Computed values

## RuCo3Si4 in #146, under uniaxial strain of -1.5% in the [1-100] direction
PBEsol results
net spin moment: 0.10 μ_B/atom

## MgNiCl4, two-dimensional structure
HSE06 results
net spin moment: 0.33 μ_B/atom

## CuFeCl4 in #65
PBEsol results
net spin moment: 0.73 μ_B/atom

## CoNi3 in R-3m, -1.5% biaxial strain in the (0001) plane
LDA results
net spin moment: 0.82 μ_B/atom
experiment: unstrained Co0.25Ni0.75 (alloy, fcc, Fm-3m): saturation moment per atom = 0.876 μB (298 K)

## Fe2CoPdNi4 in #12, under uniaxial strain of -1.5% in the [010] direction
PBE results
net spin moment: 1.29 μ_B/atom

## spinel CdCr2S4
PBE0 results
net spin moment: 0.86 μ_B/atom
experiment: saturation moment per atom = 0.86 μB (spinel)

## GdRuNiSi2 in #119, under uniaxial strain of +1.5% in the [001] direction
LDA (VWN) results
net spin moment: 1.41 μ_B/atom

## Fe3NiB4 in #6, ε_biax = +2.4% in the (010) plane
optB88-vdW results
net spin moment: 0.33 μ_B/atom